Compound; Symmetry; Theory; Result
Sn3PtIrRhLa3; No. 174; r2SCAN; mean interband ε″ (800–2500 nm) 19
AuFe2Br8; No. 12; r²SCAN+U+rVV10; formation enthalpy -0.4 eV atom⁻¹
TlAgZnF6; P-31c; r2SCAN; "conduction-band density-of-states effective mass 0.57 m₀; effective density of states at the conduction band edge at room temperature 1.1e+19 cm^-3; energy separation to the next conduction band 0.89 eV; hole effective mass mh* 5.1 m₀; m*_DOS,h 16 m₀; effective density of states in the valence band at room temperature 1.7e+21 cm^-3"
Sr3Si8P14; No. 14; r2SCAN; "conduction-band effective mass at 6° from the c axis 0.50 m₀; me*[010] 1.6 m₀; electron effective mass at 6° from the normal to the bc plane 2.4 m₀"
Ti3S; No. 86; r2SCAN; "second-order elastic constant C11 258 GPa; second-order elastic constant C12 98.0 GPa; second-order elastic constant C13 98.7 GPa; second-order elastic constant C33 240 GPa; second-order elastic constant C44 77.6 GPa; second-order elastic constant C66 84.8 GPa"
Re2MnK3O9; No. 164; r²SCAN+U; formation enthalpy -2.0 eV atom⁻¹
InZnNi14; No. 38; r2SCAN; "nearest-neighbour Ni–Ni distance 2.43 Å; nearest-neighbour Ni–Zn distance 2.49 Å; nearest-neighbour Ni–In distance 2.50 Å"
NiPd2Pt; P4/mmm; r2SCAN; volume per atom 14 Å³ per atom
PtRbCsF6; No. 163; r²SCAN shifted to the HSE06 gap; "direct absorption edge (α = 1 μm⁻¹) 5.16 eV; calculated offset of the absorption onset above the band gap 0.08 eV; direct absorption edge (α = 10 μm⁻¹) 7.60 eV; α at 589 nm (direct transitions only) 0.00 per μm; η_max of an ideal 0.5 μm thick solar cell (direct transitions only) 0.0 %"
Zn2Ti4O; No. 227; r2SCAN; bulk elastic modulus 151 GPa
CdTh2N2Se2; P42/nmc; r²SCAN + SOC; r2SCAN band gap with spin-orbit coupling 1.89 eV
C12H11N3O5; P21; r²SCAN+rVV10 shifted to the HSE06 gap; "RI at 589 nm (along b) 1.81; n at 589 nm along the indicatrix axis 45° from the crystallographic c axis 1.88; 589 nm refractive index along an indicatrix axis inclined at 37° to a 2.01"